Calculated properties

[hybrid DFT (HSE06)] rutile GeO₂ [No. 136], Rh substituting for Ge, charge 0, spin 1/2, about D2h symmetry, nucleus: Ge with 6 O at 1.86 to 1.91 Å, 3.45 Å from the atom with the most spin, mean of 4 alike: ⁷³Ge quadrupolar coupling constant = 17.6 MHz, asymmetry parameter η = 0.65, spin-up minus spin-down electron count in the atom's Voronoi cell = -0.001 electrons, local s-channel spin population (PAW-sphere projection) = -0.001 electrons, local p-channel spin population (PAW-sphere projection) = -0.001 electrons